Simulation summary

## Au₂PdTi(100) surface (space group Pmmn), 4.7-Å-thick slab
DFT-r2SCAN results
mean distance to the nearest neighbour: 2.596 Å
distance between the film's outermost nuclei: 2.677 Å
shortest distance between two atoms: 2.460 Å

## FeNi₄Pd (space group C2/m)
DFT-r2SCAN results
magnetic moment: 1.05 μB per atom

## Ge₄MoNb (space group C2/m), substitutional Cr on the Mo site, substituted fraction x = 1/6
DFT-r2SCAN results
density of states within about 0.4 eV of the Fermi level: 0.318 states/eV per atom

## Pd₂SbSr(100) surface (space group Pnma), 7.8-Å-thick slab
DFT-HSE06 results
remark: doubtful: it includes the strain energy of another functional's geometry
surface energy: 0.99 J/m²

## IrO₄Rb₄ (space group C2/m), neutral O monovacancy, 36-site supercell
DFT-r2SCAN results
net spin moment of the cell: 8 μB
largest spin moment on one atom: 1.325 μB

## AgGaO₈Se₂ (space group C2/m), neutral Ag-on-Ga antisite, 48-site supercell
RS-DDH results
remark: doubtful: the k-mesh, or the interpolation on it, may be too coarse
calculated gap between filled and empty levels: 1.055 eV

## PtAu4Ag (space group Cmc21)
DFT-PBEsol results
volume: 16.6 Å³ per atom

## Co₂MoNi (space group Fmmm)
SevenNet-0 (machine-learned potential) results
elastic constant C44: 109.5 GPa
Poisson's ratio (Hill average): 0.373
longitudinal speed of sound in a polycrystal: 5.821 km/s
transverse speed of sound in a polycrystal: 2.618 km/s
elastic Debye temperature: 385.9 K

## pyrite-type N₂Si
DFT-HSE06 results
calculated widest gap near the Fermi level: 6.768 eV
calculated gap between filled and empty levels: 6.768 eV

## IrAg2Zn8 (space group Immm), (001) surface, 5.7 Å film
SevenNet-0 (machine-learned potential) results
surface energy: 0.82 J/m²

## WMo4Se10 (space group Cm), sheet, 2 layers
r2SCAN+SOC results
hole mass (harmonic mean over directions): 1.276 m_e

## Al₂GaN₂P(11-20) surface (space group P3m1), 5.0-Å-thick slab
DFT-PBEsol results
surface energy: 1.11 J/m²

## Nb₄Si₃W(101) surface (space group I4/mcm), 9.0-Å-thick slab
DFT-PBEsol results
surface energy: 2.55 J/m²

## CoFe₅ (space group P-3m1), substitutional Zn on the Fe site (site 2 of 5), 2.5% Zn substitution
DFT-r2SCAN results
lattice constant a: 2.522 Å
lattice constant c: 26.04 Å
mean distance from the doped site to its 12 nearest neighbours: 2.559 Å
change in volume per atom: 21.07 %

## Ca₆Pd₅ (space group C2/m)
r2SCAN+SOC results
density of states within about 0.4 eV of the Fermi level: 0.363 states/eV per atom

## Mn₂O₆Pb (space group P-31m)
DFT-PBEsol results
remark: not the ground state
density of states within about 0.4 eV of the Fermi level: 0.355 states/eV per atom
spin polarisation near the Fermi level: 58.65 %
largest spin moment on one atom: 2.340 μB

## InOY₂Zr (space group P4/mmm), neutral Zr monovacancy, 30-site supercell
optB88-vdW results
density of states within about 0.4 eV of the Fermi level: 0.684 states/eV per atom

## In₃Sc₁₂Zr (space group P4/mmm)
mBEEF results
density of states within about 0.4 eV of the Fermi level: 1.320 states/eV per atom

## Mg₂MnO₆Pb (space group R3)
DFT-r2SCAN results
remark: doubtful: it includes the strain energy of another functional's geometry
formation energy: -2.06 eV per atom

## In₂Ir (space group Fm-3m), neutral Ir-on-In antisite, iridium-rich, 24 atoms/cell
DFT-r2SCAN results
remark: doubtful
formation energy: 1.35 eV

## AlC₃Hf₄ (space group P6₃/mmc)
DFT-HSE06 results
formation energy: -0.95 eV per atom

## Au₂GaLaZn(100) surface (space group I-4m2), 8.6-Å-thick slab
DFT-r2SCAN results
density of states within about 0.2 eV of the Fermi level: 0.652 states/eV per atom

## Ge₆Nb₂Ti(001) surface (space group C222), 6.8-Å-thick slab
PBEsol+DMFT results
largest lasting moment of a d shell in the paramagnet: 0.209 μB
largest instantaneous moment of a d shell: 1.776 μB
mass enhancement of the quasiparticles: 1.118

## Rb₂Te₅(110) surface (space group C2/m), 13.5-Å-thick slab
DFT-HSE06 results
ionization energy: 3.96 eV